First-principles data

PBEsol on HSE06 geometries predicts that Mn on Ga's site in InGaZnO4 (space group P2/m) (Ga and Zn ordered in rows, charge +2, spin 1, about Cs symmetry, nucleus: In with 6 O at 2.15 to 2.34 Å, 3.61 Å from the atom with the most spin) (remark: the isotropic part lacks core polarization) has an isotropic ¹¹⁵In hyperfine coupling a of 11.4 MHz and an axial ¹¹⁵In hyperfine coupling b (A∥ = a + 2b) of 1.77 MHz.

r2SCAN on HSE06 geometries predicts that N_{O}-Si_{In} in bixbyite In2O3 (space group Ia-3) (charge +1, spin 1/2, on the In site with 6 O at a mean 2.19 Å, about C1 symmetry, nucleus: In with 1 N at 2.08 Å and 5 O at 2.16 to 2.48 Å, 2.08 Å from the atom with the most spin) (remark: this charge is never the stable one; the isotropic part lacks core polarization) has an isotropic ¹¹⁵In hyperfine coupling a of -265 MHz and an axial ¹¹⁵In hyperfine coupling b (A∥ = a + 2b) of -3.68 MHz.